Computed values

Al1 In5 P6 (P3m1) by PBE+D3(BJ) → calculated band gap 0.77 eV
GeSi7C8 (R3m) by PET-OMat-S (machine-learned potential) → volume 10.7 Å³/atom